First-principles data

| Formula | Space group | Case | Method | Result |
|---|---|---|---|---|
| Ag2CdGeTe2Se2 | C2, #5 | - | r2SCAN meta-GGA | electronic part of the relative permittivity at the r²SCAN level 10.45 |
| MnCoP | Pnma, #62 | - | r2SCAN meta-GGA | largest local moment 3.14 μ_B; unsigned degree of spin polarisation at E_F 48 %; energy advantage of parallel spin alignment over the best alternative arrangement 50 meV per magnetic atom |
| Cs2In2Sb3 | P2_1/c, #14 | - | r2SCAN+rVV10 | modulus of rigidity (G) 12 GPa; E-modulus 31 GPa |
| L12 Mg3In | Pm-3m, #221 | - | r2SCAN meta-GGA | minimum anti-site pair energy 0.45 eV |
| Cs4SiTe4 | P-43n | - | r2SCAN+rVV10 | heat of formation -1.05 eV atom⁻¹ |
| HfZrP(101) surface | Pnma, #62 | - | the study of adsorption in HSE06+D4 (starting from r2SCAN's structures) | E_ads(H) from HSE06+D4 -1.50 eV |
| Ca4Ta6O19 | I23 | neutral O vacancy | r2SCAN meta-GGA | change in total cell magnetization due to one vacancy 0.00 μ_B |
| LaAl2Ge2 | P-3m1 | (10-13) surface | r2SCAN meta-GGA | E_surf 0.79 J/m2 |